First-principles data

Task: estimate the rev-vdW-DF2 result for Al2TaC3 (space group P-3m1) (remark: without LO-TO splitting).
Answer: highest Γ-point phonon frequency 664 cm⁻¹